Computed values

We ran PBEsol on the band of the Si-H stretch of SiH2 bonded to N and O (the higher in wavenumber of 2 such; one mode per cell) at the reacting site before the step O-H* + O-SiH2(NHtBu)* → (O)2SiH2* + tBuNH2 (earlier: SiH2(NHtBu)2 binds at O-H and loses NHtBu as tBuNH2) on amorphous InGaZnO4 with 6.9 OH/nm² (1.2 nm² cell) (remark: such values missed their lab check in r2SCAN+rVV10; one small patch, and a learned potential made the glass) and found that its harmonic frequency is 2176 cm⁻¹.

When the (Mg_Si + Ti_Si) complex in 4H-CSi (4H polytype, charge 0, C1 symmetry, local vibrational mode: the 3rd highest of 4, mostly of atoms other than the defect's Mg, in a phonon gap) is calculated with HSE06 at r2SCAN's lattice (remark: its lab check passed, but had no case like this; the ground state's spin is unsure), the harmonic vibrational frequency is 648 cm⁻¹.

When the band of the rock of CH3 bonded to N (the 2nd highest in wavenumber of 4 such; one mode per cell) at the reacting site before the step NMe2* → NMe* + CH3* (earlier: NMe2 is adsorbed alone) on Mo(110) with no preadsorbed species (1.1 nm² cell) is calculated with r2SCAN+rVV10 (remark: such values missed their lab check in r2SCAN+rVV10), the harmonic frequency is 1122 cm⁻¹ and the ω_harm (D in place of H) is 913 cm⁻¹.

We ran PBEsol on the band of the symmetric Ta-N stretch of NH bonded to three Ta (mixed with the skeletal bend at NH bonded to three Ta; 11 modes per cell) on θ-TaN(0001), with a full layer of NH in the places of the next N (0.9 nm² cell) (remark: such values missed their lab check in r2SCAN+rVV10; an idealized termination) and found that its intensity-weighted average harmonic wavenumber is 587 cm⁻¹.

We ran PBEsol on the band of the Si-O stretch of OH bonded to Si (mixed with the bend of OH bonded to Si; motion of the slab's own bonds; the higher in wavenumber of 2 such; 2 modes per cell) at the reacting site after the step O-Ru(C5H5)* + H2O + H2O → O-Ru(OH)* + CpH + H2O (earlier: RuCp2 binds at O-H and loses Cp as CpH) on (101) surface of α-cristobalite SiO2 with 4.9 Q³ silanols/nm² (1.6 nm² cell) (remark: such values missed their lab check in r2SCAN+rVV10; the product may have lower forms) and found that its intensity-weighted average harmonic wavenumber is 948 cm⁻¹.

We ran r2SCAN+rVV10 on the band of the O-H stretch of hydrogen-bonded OH bonded to two Al (one mode per cell) at the reacting site before the step O-H* + O-SiMe2(NMe2)* → (O)2SiMe2* + HNMe2 (earlier: SiMe2(NMe2)2 binds at O-H and loses NMe2 as HNMe2) on hydroxylated α-Al2O3(0001) with a bridging OH density of 15.3 nm⁻² (1.4 nm² cell) (remark: such values missed their lab check in r2SCAN+rVV10) and found that its harmonic frequency is 3156 cm⁻¹ and its ω_harm (D in place of H) is 2305 cm⁻¹.

We ran PBEsol on the band of the Ge-H stretch of GeH2 bonded to Ge and Si (2 modes per cell) at the reacting site after the step Ge2H6(g) → Ge2H5* + H* (at two bonded surface atoms (bare Si and bare Si)) on otherwise hydrogen-terminated Si(110) surface (1.3 nm² cell) (remark: the product may have lower forms) and found that its intensity-weighted average harmonic wavenumber is 2051 cm⁻¹.

When the (V_As + H_i) complex in zinc blende AsGa (space group F-43m) (charge 0, Cs symmetry, local vibrational mode: the highest of 3, mainly a stretch of Ga-H) is calculated with PBEsol at r2SCAN's lattice (remark: the cell may be too small), the vibrational wavenumber in the harmonic approximation using a cell with 64 sites and a single k point is 1764 cm⁻¹.